Computed values

dmap adsorbed on Ni/Si-terminated NiSi(111) precovered with 10.4 O per nm² (1.16 nm² cell, dmap: 1-dimethylamino-2-propoxide) was studied in rev-vdW-DF2 (remark: the surface itself rearranges; the layer rearranges into a lower form than its reference; the layer has a lower arrangement that the search missed; the search may have missed a lower arrangement of the layer; may include a further rebuilding of the surface), where its shortest O–Si bond length between adsorbate and surface equals 1.69 angstrom, its shortest O–Ni bond length between adsorbate and surface equals 2.19 angstrom, its shortest N–Si bond length between adsorbate and surface equals 2.11 angstrom, its largest C-C bond length inside the adsorbate equals 1.53 angstrom, its C–O bond distance in the adsorbate equals 1.45 angstrom and its longest C–N bond in the adsorbed species equals 1.50 angstrom.